[DFT-LDA] polar orthorhombic (Pca21) HfO2 with Gd on 12.5% of the cation sites and compensating vacancies on 3.12% of the O sites, clamped to the polar phase's (111) plane at 0% biaxial strain, in its own lowest orientation, one quasi-random Hf28Gd4O62 cell (remark: not checked against measurements): energy relative to the polar Pca21 film = 0.0 meV per formula unit
[DFT-LDA] ZrO2 with the monoclinic P21/c structure, Ba acceptors on 6.25% of the cation sublattice, O-site vacancies (3.12%) providing charge compensation, on a (111) polar-phase template at 0% epitaxial strain, in its own energetically favored orientation, one Zr30Ba2O62 quasirandom configuration (remark: not checked against measurements; the monoclinic phase is strongly distorted): energy relative to the polar Pca21 film = 47.1 meV per formula unit